* Ba$_2$NF (R$\bar{3}$m, #166): r2SCAN volume 22.9 Å³/atom
* WO$_3$ (R3c, #161): r2SCAN+rVV10 density 7.47 g/cm³, energy above competing phases 11 meV/atom, cohesive energy 6.56 eV/atom; vs observed: WO3 (P21/c): density 7.3 g/cm³, cohesive energy 2439.8 kJ/mol (enthalpy of atomisation at 298.15 K)
* half-Heusler YAuPb: r2SCAN bulk modulus 80 GPa
* Tb$_2$TeS$_2$ (Immm, #71): r2SCAN+rVV10 formation energy -2.17 eV/atom